Simulation summary

Compound & Symmetry & Theory & Result \\
\hline
Cs$_2$ZnBr$_4$ & Pnma & r²SCAN & optical permittivity ε$_{opt}$ 2.90 \\
InF$_3$ & Pm-3m & r²SCAN & optical permittivity ε$_{opt}$ 2.02; minimum optical phonon frequency at q = 0 115 cm-1; highest Γ-point phonon frequency including LO–TO splitting 628 cm-1 \\
Cs$_6$O$_2$Te & P31m & r²SCAN & optical permittivity ε$_{opt}$ 3.66 \\
AlTiTaO$_6$ & P312 & r²SCAN & optical permittivity ε$_{opt}$ 5.50; minimum optical phonon frequency at q = 0 -36 cm-1; highest Γ-point phonon frequency including LO–TO splitting 832 cm-1 \\
NaAlSiS$_4$ & I-4 & r²SCAN & optical permittivity ε$_{opt}$ 3.94; minimum optical phonon frequency at q = 0 89 cm-1; highest Γ-point phonon frequency including LO–TO splitting 579 cm-1; average frequency of the IR-active modes 171 cm-1 \\
CaMgZr$_2$N$_4$ & R-3m & r²SCAN & optical permittivity ε$_{opt}$ 8.11; minimum optical phonon frequency at q = 0 84 cm-1; highest Γ-point phonon frequency including LO–TO splitting 649 cm-1; lowest polar phonon frequency 149 cm-1; birefringence in the static limit 3.46 \\
Sr(N$_3$)$_2$ & Ccce & r²SCAN & optical permittivity ε$_{opt}$ 2.73; minimum optical phonon frequency at q = 0 75 cm-1; highest Γ-point phonon frequency including LO–TO splitting 2273 cm-1 \\
BaRe$_2$O$_8$ & I4/m & r²SCAN & optical permittivity ε$_{opt}$ 2.33; minimum optical phonon frequency at q = 0 50 cm-1; highest Γ-point phonon frequency including LO–TO splitting 1020 cm-1 \\
Sr4I5F3 & P-62m & r²SCAN & optical permittivity ε$_{opt}$ 3.59; lowest optical phonon frequency 34 cm-1; highest phonon frequency 318 cm-1 \\
Bi2MgTeO6 & R-3 & r²SCAN & optical permittivity ε$_{opt}$ 5.72; minimum optical phonon frequency at q = 0 -195 cm-1; highest Γ-point phonon frequency including LO–TO splitting 588 cm-1 \\
TlAgSe & Pnma & r²SCAN & optical permittivity ε$_{opt}$ 13.58 \\
Ba$_2$ZnTeO$_6$ & Fm-3m & r²SCAN & optical permittivity ε$_{opt}$ 4.28; minimum optical phonon frequency at q = 0 125 cm-1; highest Γ-point phonon frequency including LO–TO splitting 697 cm-1; average frequency of the IR-active modes 178 cm-1 \\
Tl$_2$La$_2$SnTe$_5$ & Cm & r²SCAN & optical permittivity ε$_{opt}$ 10.47 \\
PtSe & P42/mmc & r²SCAN & optical permittivity ε$_{opt}$ 14.24; minimum optical phonon frequency at q = 0 93 cm-1; highest Γ-point phonon frequency including LO–TO splitting 286 cm-1 \\
LiSbSe$_2$ & R-3m & r²SCAN & optical permittivity ε$_{opt}$ 12.38; minimum optical phonon frequency at q = 0 -28 cm-1; highest Γ-point phonon frequency including LO–TO splitting 301 cm-1 \\
Ca$_2$TiGeO$_6$ & P2$_1$/c & r²SCAN & optical permittivity ε$_{opt}$ 4.82; minimum optical phonon frequency at q = 0 105 cm-1; highest Γ-point phonon frequency including LO–TO splitting 829 cm-1; lowest polar phonon frequency 105 cm-1; birefringence in the static limit 5.29 \\